Calculated properties

Formula & System & Theory & Remark & ZPE-uncorrected reaction energy (electronic energies only) [eV] & Thermodynamic driving force as ΔG of reaction at 200 °C, each gas at 1 bar [eV] & Thermodynamic driving force as ΔG of reaction at 300 °C, each gas at 1 bar [eV] & Thermodynamic driving force as ΔG of reaction at 400 °C, each gas at 1 bar [eV] \\
\hline
the reaction IrF6(g) + 6 AlCl3(g) + 3 H2(g) → Ir(s) + 6 AlCl2F(g) + 6 HCl(g) & - & r2SCAN+rVV10//rev-vdW-DF2 & this method missed its lab check, putting depositions too far uphill & -7.30 & -9.11 & -9.48 & -9.86 \\
the reaction Ru(CH2CHCH2)2(cod)(g) + 3 CH3CH2OH(g) → Ru(s) + 14/3 CH3CHCH2(g) + 3 CH3CHO(g) & cod: 1,5-cyclooctadiene & optB88-vdW//rev-vdW-DF2 & this method missed its lab check, putting depositions too far uphill & 1.10 & -3.14 & -3.92 & -4.69 \\
reaction Rh(cod)Cp(g) + 13/2 N2H4(g) → Rh(s) + 13 HCN(g) + 15 H2(g) & cod: 1,5-cyclooctadiene & optB88-vdW//rev-vdW-DF2 & this method missed its lab check, putting depositions too far uphill & 14.09 & -4.04 & -6.95 & -9.91 \\
reaction Mo((CH3)3CN)2(N(CH3)2)2(g) + 16/3 O3(g) → Mo(s) + 12 CO(g) + 15 H2(g) + 4 NO(g) & - & RPBE//rev-vdW-DF2 & this method missed its lab check, putting depositions too far uphill & -9.65 & -29.66 & -33.09 & -36.52 \\
reaction MoO2Cl2(g) + 5 SiH3CH3(g) → MoSi2(s) + SiCl2(g) + 2 SiO(g) + 15/2 H2(g) + 5 CH3(g) & - & rev-vdW-DF2 & this method missed its lab check, putting depositions too far uphill & 12.19 & 5.51 & 4.31 & 3.10 \\
reaction 4/3 Al(N(CH3)2)3(g) + 1/2 [RhCl(PF3)2]2(g) → RhAl(s) + 1/3 AlCl3(g) + 2 PF3(g) + 4 CH3NCH2(g) + 2 H2(g) & - & optB88-vdW//rev-vdW-DF2 & this method missed its lab check, putting depositions too far uphill & 3.91 & -1.69 & -2.68 & -3.66 \\